compound, case, theory, remark, "N 1s core-level binding energy (CLBE, from the surface's pre-adsorption vacuum level, aligned to one measured peak) [eV]"
bare monoclinic HfO2(-111), "N atom (bonded to 2 C and Ta; one of 3 alike) of intact adsorbed Ta(NMe2)5, coverage 0.76 per nm²", PBEsol ΔSCF on r2SCAN+rVV10 geometries, "its lab check passed, but had no case like this; partly dissociated, with a bond stretched by over 18%", 403.43